DFT results

formula; space group; case; functional; theoretical band gap [eV]
La3W2N6; I4/mmm; -; hybrid DFT (HSE06); 0.0
ScGeTaO6; P42nm; -; HSEsol; 4.0
Pt3Au2Cu4; C2/m, #12; (100) surface, 4.0 Å film; hybrid DFT (HSE06); 0.0
Cd2Zn3S5; Cm, #8; -; hybrid DFT (HSE06); 2.6